First-principles data

gaseous dmamp⁺, singlet, rearranged, cation of: 1-dimethylamino-2-methyl-2-propoxyl radical
functional: ωB97X-D3(BJ)
zero-point vibrational energy (ZPVE): 5.487 eV

amorphous mixed oxide of indium, gallium and zinc in the atomic proportions 1:1:4, In atom (neighbours O at 2.10, 2.11, 2.12, 2.12 and 2.18 Å; nearest metal Zn at 2.98 Å; 4.72 Å from the defect) at an O vacancy (charge +1; the missing O was bonded to 4 Zn; nearest metals Zn at 1.8 Å, Zn at 1.9 Å, Zn at 2.0 Å, Zn at 3.0 Å and Zn at 3.3 Å)
functional: HSE06 on r2SCAN geometries
remark: not checked against measurements; a learned potential made the glass; it may ionize in a larger cell; this method's Ga and In couplings were 30 to 70% too small in two measured radicals; the isotropic part lacks core polarization; this form is never the stable one in HSE06
isotropic hyperfine interaction with the indium-115 nucleus: 170 MHz
A_min(¹¹⁵In) (hyperfine principal value of smallest magnitude): 168 MHz
A_mid(¹¹⁵In) (hyperfine principal value of intermediate magnitude): 169 MHz
principal hyperfine parameter Aii of ¹¹⁵In (largest in magnitude): 172 MHz

(2×1)-reconstructed Si(100) surface with each dimer atom capped by a single H, band of the bend of SiH bonded to three Si (10 modes per cell) at the reacting site before the step Si-H* + MoCl5 → Si-MoCl4* + HCl, 1.2 nm² surface cell
functional: rev-vdW-DF2
remark: not checked against measurements
infrared band strength per cell for out-of-plane polarisation: 0.9 km/mol

aqueous-phase H2O2/NH3 oxidation of the Si–Si bond in a SiH(SiH3)2-SiH3 cluster representing silicon, 3 extra explicit H2O, preassociated etchant at 1 mol/L, multistep oxidation
functional: r2SCAN-D4/SMD//B3LYP-D4
remark: this method missed its lab check
reactant-complex free energy at 25 °C, referenced to the free reactants: 29.1 kJ/mol
G_rel of the 1st TS (forming Si–O bond, 25 °C, zero at separated reactants): 51.4 kJ/mol
intermediate Gibbs free energy w.r.t. reactants at infinite separation (unbroken bond, 25 °C): 39.7 kJ/mol
free energy of the second transition state (Si–O bond forming, Si–Si and O–O bonds breaking, hydrogen transfer) with respect to the isolated reactants at 25 °C: 43.3 kJ/mol
ΔG(separated reactants → product complex) at 25 °C: -448.1 kJ/mol

gas-phase ion-pair formation e⁻ + ZnH(OiPr) → Zn(OiPr)⁺ + H⁻ + e⁻
functional: ωB97M-V//ωB97X-D3(BJ)
remark: not checked against measurements
Eth (thermochemical, 0 K): 10.77 eV

the reaction NH* → H* + N* on Ru(0001)
functional: optB88-vdW//rev-vdW-DF2
remark: the same calculation in rev-vdW-DF2 missed its lab check
Ea from the adsorbed reactant: 1.12 eV

scandium trialuminide (space group Pm-3m), S_i diffusion, exposed to S2 at 1 bar, extrapolated from infinite dilution, ignoring compound formation
functional: r2SCAN + harmonic transition-state theory
remark: not checked against measurements
log10 P (permeability in atoms/m/s, T = 100 °C): -14.7
log10 P (permeability in atoms/m/s, T = 400 °C): -0.3
log10 P (permeability in atoms/m/s, T = 800 °C): 6.4

the fcc Rh(111) / δ-Ni2Si(010) junction, listed from the bottom up, matched at 11:2 surface cells, strained by up to 1.7%, each crystal's close-packed rows turned from the last one's by 1°
functional: r2SCAN + Landauer transport
remark: this method missed its lab check on sharp joins of pure metals; an idealized interface; it has moments that may be an artifact
resistance–area product (RA): 1.09 fΩ m²
average reflection probability R for electrons incident from the lower Rh side: 78.0 %
average electron reflection probability on incidence from the upper Ni2Si: 27.9 %
area-normalized Landauer conductance: 0.4875 ×10¹⁵ S/m²

isolated neutral Cs–Os atom pair, in the lowest electronic state located
functional: scalar-relativistic r2SCAN
E_HOMO at R = 0.9 Å: -2.12 eV
E_HOMO at R = 1 Å: -2.66 eV
E_HOMO at R = 1.1 Å: -4.16 eV
E_HOMO at R = 1.2 Å: -5.47 eV
E_HOMO at R = 1.3 Å: -4.87 eV
E_HOMO at R = 1.4 Å: -4.67 eV

the hcp Ru(0001) / 1 atomic plane of rock-salt TiN(001) / hcp Ru(0001) junction, listed from the bottom up, matched at 16:11:16 surface cells, strained by up to 2.1%, each crystal's close-packed rows turned from the last one's by 4° then 4°
functional: LAK + Landauer transport
remark: the same calculation in r2SCAN missed its lab check on sharp joins of pure metals; an idealized interface; a layer is distorted or partly rebuilt; a lower structure may exist
resistance–area product (RA): 1.49 fΩ m²
mean electron reflectance: 71.6 %
area-normalized Landauer conductance: 0.4813 ×10¹⁵ S/m²

SiH4 adsorbed on fluorinated MgO(111), with 13.1 bridging F per nm², adsorbed as the whole molecule, 1.09 per square nanometre
functional: r2SCAN+rVV10
remark: not checked against measurements
adsorbate binding energy Eb (more negative = stronger binding): -0.16 eV

Br adatom layer on HfN(100) terminated by both Hf and N atoms, supercell area of 1.03 nm²
functional: r2SCAN+rVV10//rev-vdW-DF2
remark: not checked against measurements; the program warned about an electronic state
E_f per adsorbate at 1.0 nm⁻² (average, referenced to Br2(g)): -3.45 eV
E_f per adsorbate at 1.9 nm⁻² (average, referenced to Br2(g)): -3.38 eV
E_f per adsorbate at 3.9 nm⁻² (average, referenced to Br2(g)): -3.27 eV
E_f per adsorbate at 4.9 nm⁻² (average, referenced to Br2(g)): -3.24 eV
E_f per adsorbate at 5.8 nm⁻² (average, referenced to Br2(g)): -3.11 eV
E_f per adsorbate at 7.8 nm⁻² (average, referenced to Br2(g)): -3.00 eV

Heusler InAg2Li (space group Fm-3m), structure optimized with r2SCAN
functional: LAK + Boltzmann transport with a constant mean free path
remark: not checked against measurements
transverse Lorentz-force magnetoresistance Δρ/ρ (mean over three axes, B × MFP = 100 T nm): 0.86 %
transverse Lorentz-force magnetoresistance Δρ/ρ (mean over three axes, B × MFP = 1000 T nm): 20 %
three-axis-averaged longitudinal orbital magnetoresistance at Bλ = 100 T·nm: 0.29 %
three-axis-averaged longitudinal orbital magnetoresistance at Bλ = 1000 T·nm: 9.3 %

ZnInGaO4 (space group R3m), Fe on Zn's site, ordered model, charge +1, 5 unpaired electrons, no free-carrier scattering, 1e20 defects/cm³, averaged over directions
functional: r2SCAN + T-matrix and Boltzmann transport
remark: this method missed its lab check on dopants that give free carriers; the defect's scattering is probably a little low; leaves out scattering by the defect's spin or reorientation; the real, disordered material conducts heat much less well
κL (300 K, defect IFC perturbation only): 23.9 W/m·K

inverse perovskite InTi3C
functional: r2SCAN + Boltzmann transport with electron-phonon scattering
remark: this method missed its lab check
phonon contribution to the electrical resistivity at 295 K: 43.1 uOhm cm
electron mean free path λ at 295 K, from the ρλ product and the phonon-limited resistivity: 3.85 nm

hydrogen-terminated diamond (111) surface with one H on each surface C, band of the symmetric Si-C stretch of CH3 bonded to Si (one mode per cell) at the reacting site after the step C-H* + SiMe3(NMe2) → C-SiMe3* + HNMe2, 0.9 nm² surface cell
functional: PBEsol
remark: not checked against measurements; the product may have lower forms; rough, from few k-points
total in-plane IR intensity per cell (both components added): 0.0 km/mol

gas-phase negative ion formation via e⁻ + SbF5 → SbF4 + F⁻
functional: CCSD(T)//ωB97X-D3(BJ)
remark: not checked against measurements
Eth (thermochemical, 0 K): 1.18 eV

gaseous Mo(EtCp)2H2, name: bis(ethylcyclopentadienyl)dihydridomolybdenum
functional: binary-encounter-Bethe (BEB) theory on Hartree-Fock orbitals with an ωB97M-V threshold
remark: not checked against measurements; Hartree-Fock's electronic state may differ from DFT's
electron-impact ionization rate constant (Maxwellian EEDF, Te = 2 eV): 2.3e-15 m³/s
electron-impact ionization rate constant (Maxwellian EEDF, Te = 3 eV): 1.3e-14 m³/s
electron-impact ionization rate constant (Maxwellian EEDF, Te = 5 eV): 6.4e-14 m³/s
electron-impact ionization rate constant (Maxwellian EEDF, Te = 10 eV): 2.9e-13 m³/s

Al (space group Fm-3m), free-standing 0.69 nm thick (111) film, 3 atomic layers, with 7.3 N atoms/nm² adsorbed in an ordered layer on the top face, 300 K, current along [10-1]
functional: RPBE on rescaled r2SCAN geometries
remark: not checked against measurements
G_ball/W: 7.41 G₀/nm
specific ballistic conductance Gb/A: 0.816 ×10¹⁵ S/m²
ballistic conductance per area normalized to the bulk value: 0.566
electrical conductivity normalized to the bulk value for the same constant relaxation time: 0.348
ballistic conductance normalised by that of the bare film for the same transport direction: 0.692

gas-phase reaction [InEt]2 → 2 InEt
functional: ωB97M-V//PBE0-D3(BJ)
dissociation enthalpy at 298 K: 36.0 kJ/mol
ΔrG (298 K, 1 bar): -10 kJ/mol
ΔrG (500 K, 1 bar): -44 kJ/mol
ΔrG (700 K, 1 bar): -78 kJ/mol

tetragonal (P42/nmc) ZrO2 with Yb on 18.8% of the cation sites and compensating vacancies on 4.69% of the O sites, stress-free, one quasi-random Zr26Yb6O61 cell
functional: LDA
remark: the same calculation in r2SCAN+rVV10 missed its lab check; the tetragonal cell is distorted, and is tetragonal only on average; nearer to cubic than to tetragonal
εr^S (static, mean): 31.1
lowest principal clamped static permittivity ε^S: 28.2
median principal value of the static relative permittivity tensor, constant strain: 29.3
largest principal low-frequency dielectric constant, clamped (fixed strain): 35.7

BH* dissociation into B* and H* on F-covered Rh(111) (13.9 F atoms nm⁻²), supercell area of 1.01 nm²
functional: harmonic transition-state theory on rev-vdW-DF2
remark: this method missed its lab check on clean surfaces' barriers; an adsorbed atom has sunk below the surface; only an estimate, as no saddle converged
log10 of the site-normalized backward rate constant in s⁻¹ at unit coverages, 300 °C: 8.3

monoclinic (P21/c) Hf0.5Zr0.5O2, clamped to the polar phase's (101) plane at -1% biaxial strain, in its own lowest orientation, one quasi-random Hf16Zr16O64 cell
functional: r2SCAN+rVV10
remark: the monoclinic phase is strongly distorted
Bader charge of Hf (average): 2.73 e
Bader charge of Zr (average): 2.69 e
Bader charge of O (average): -1.36 e

[Cu(C10H12N2O8)(H2O)]3- in aqueous media, distorted trigonal bipyramidal, singlet, ligand bound by 2 amine N and 2 carboxyl O; ligand, in any protonation state: ethylenediaminetetraacetate
functional: B3LYP-D4/C-PCM with no outer waters
highest harmonic frequency: 3279 cm⁻¹